Calculated properties

Crystal & Symmetry & System & Method & Remark & Result \\
\hline
baddeleyite-type HfO$_2$ & - & vanadium replacing hafnium, charge -1, spin 1, about C1 symmetry, nucleus: O with 3 Hf at 2.12 to 2.21 Å and 1 V at 2.18 Å, 2.18 Å from the atom with the most spin & PBEsol on HSE06 geometries & - & a$_{iso}$(¹⁷O) 2.73 MHz; ¹⁷O dipolar hyperfine coupling T (A∥ = a$_{iso}$ + 2T) 1.27 MHz; ¹⁷O nuclear quadrupole coupling e²Qq/h -1.08 MHz; site spin magnetisation (Voronoi-cell integration) 0.018 electrons \\
α-Al2O3 & R-3c & Si on Al's site next to Zn on Al's site, charge +1, spin 1/2, about C1 symmetry, nucleus: O with 3 Al at 1.87 to 1.95 Å and 1 Zn at 1.92 Å, 3.91 Å from the atom with the most spin & r2SCAN on HSE06 geometries & in a test radical the isotropic part was over 25% off the all-electron value & a$_{iso}$(¹⁷O) -29.1 MHz; ¹⁷O dipolar hyperfine coupling T (A∥ = a$_{iso}$ + 2T) -27.5 MHz \\
beta-Ga$_2$O$_3$ & C2/m, no. 12 & iron replacing gallium adjacent to beryllium replacing gallium (Fe$_\text{Ga}$–Be$_\text{Ga}$), charge -1, spin 5/2, on the Ga site with 4 O at a mean 1.84 Å and the Ga site with 6 O at a mean 2.00 Å, about C1 symmetry, nucleus: O with 2 Ga at 1.84 to 1.94 Å and 1 Fe at 1.94 Å, 1.94 Å from the atom with the most spin & HSE06 hybrid DFT & - & a$_{iso}$(¹⁷O) -12.7 MHz; ¹⁷O dipolar hyperfine coupling T (A∥ = a$_{iso}$ + 2T) -2.55 MHz; ¹⁷O nuclear quadrupole coupling e²Qq/h 4.15 MHz; η$_Q$ 0.76; site spin magnetisation (Voronoi-cell integration) 0.141 electrons; l = 0 projected spin population in the atom's PAW sphere 0.008 electrons \\
monoclinic ZrO$_2$ & P2$_1$/c, no. 14 & osmium replacing zirconium (Os$_\text{Zr}$), charge -1, spin 1/2, about C1 symmetry, nucleus: O with 1 Os at 2.02 Å and 2 Zr at 2.04 to 2.09 Å, 2.02 Å from the atom with the most spin & DD-PBE0 on HSE06 geometries & - & a$_{iso}$(¹⁷O) -1.97 MHz; ¹⁷O dipolar hyperfine coupling T (A∥ = a$_{iso}$ + 2T) -5.21 MHz; ¹⁷O nuclear quadrupole coupling e²Qq/h -3.34 MHz; site spin magnetisation (Voronoi-cell integration) 0.031 electrons \\
ZrHfO$_4$ & Pc, no. 7 & yttrium replacing zirconium adjacent to scandium replacing hafnium (Y$_\text{Zr}$–Sc$_\text{Hf}$), polar orthorhombic phase, Hf and Zr in alternate (001) planes, charge -1, spin 1/2, about C1 symmetry, nucleus: O with 1 Sc at 2.12 Å, 1 Hf at 2.17 Å and 1 Y at 2.37 Å, with the most spin & DD-PBE0 on HSE06 geometries & this charge is never the stable one & a$_{iso}$(¹⁷O) -42.3 MHz; ¹⁷O dipolar hyperfine coupling T (A∥ = a$_{iso}$ + 2T) -113 MHz; ¹⁷O nuclear quadrupole coupling e²Qq/h -13.1 MHz; site spin magnetisation (Voronoi-cell integration) 0.750 electrons \\